Simulation summary

Task: estimate the ωB97M-V//ωB97X-D3(BJ) result for gaseous WOF3(NHMe2) (name: (dimethylamine)trifluorooxotungsten) (remark: not checked against measurements).
Answer: adiabatic ionization energy 7.29 eV

Q: What does B2GP-PLYP-D3(BJ)//ωB97X-D3(BJ) give for gaseous Ga(NH2)3 (name: triamidogallium) (remark: not checked against measurements)?
A: The adiabatic ionization energy is 8.76 eV.

Task: estimate the B2GP-PLYP-D3(BJ)//ωB97X-D3(BJ) result for gaseous CoOCl2 (name: dichlorooxocobalt) (remark: not checked against measurements).
Answer: adiabatic ionization energy (the cation is rearranged) 9.79 eV, vertical electron affinity 4.52 eV and anion vertical detachment energy 5.64 eV

Task: estimate the ωB97M-V//ωB97X-D3(BJ) result for gaseous OF2 (name: oxygen difluoride).
Answer: adiabatic ionization energy 12.95 eV

Q: What does B2GP-PLYP-D3(BJ)//ωB97X-D3(BJ) give for gaseous SiI3 (name: triiodosilyl radical)?
A: The adiabatic ionization energy is 7.17 eV.

Task: estimate the ωB97M-V//ωB97X-D3(BJ) result for gaseous GaCl2Br (name: bromodichlorogallium) (remark: not checked against measurements).
Answer: adiabatic ionization energy 10.81 eV, vertical electron affinity 0.54 eV, adiabatic electron affinity 1.96 eV and anion vertical detachment energy 3.22 eV

Task: estimate the ωB97M-V//ωB97X-D3(BJ) result for gaseous Se(NEtMe)(OH) (name: (ethylmethylamido)(hydroxo)selenium) (remark: not checked against measurements; the ion is at best metastable).
Answer: adiabatic ionization energy 7.68 eV

Q: What does ωB97M-V//ωB97X-D3(BJ) give for gaseous NH2Cl (name: chloroamine) (remark: not checked against measurements)?
A: The adiabatic ionization energy is 9.52 eV, the adiabatic electron affinity (the anion is in loosely held pieces) is 1.43 eV and the anion vertical detachment energy (the anion is in loosely held pieces) is 4.08 eV.

Q: What does PBE0-D3(BJ)//ωB97X-D3(BJ) give for gaseous OsOCl (name: chlorooxoosmium) (remark: not checked against measurements; a ground state's spin is unsure)?
A: The adiabatic ionization energy is 9.28 eV.

Task: estimate the B2GP-PLYP-D3(BJ)//ωB97X-D3(BJ) result for gaseous NbO(NH2)3 (name: triamidooxoniobium) (remark: not checked against measurements; a structure keeps a stray imaginary mode).
Answer: adiabatic ionization energy 8.69 eV and adiabatic electron affinity -0.04 eV

Q: What does CCSD(T)//ωB97X-D3(BJ) give for gaseous CF3OCHF2 (name: difluoromethyl trifluoromethyl ether) (remark: the ion is at best metastable)?
A: The adiabatic ionization energy is 12.79 eV.

Q: What does PBE0-D3(BJ)//ωB97X-D3(BJ) give for gaseous CHBrI (name: bromoiodomethyl radical)?
A: The adiabatic ionization energy is 7.96 eV.